## GaSnSb in P63/mmc, (11-26) surface
r²SCAN+rVV10 results
remark: perhaps lowered by a distortion
surface energy γ: 0.73 J/m²

## monoclinic NaCdInBi2(11-1) in P2/m
r²SCAN+rVV10 results
surface energy γ: 0.36 J/m²

## Co3Mn4SiO13(OH)3 in P1, (1-10) surface
r²SCAN+rVV10 results
remark: may be polar
surface energy γ: 1.61 J/m²

## hexagonal Zr2AlN(10-12) in P63/mmc
r²SCAN results
surface energy γ: 1.94 J/m²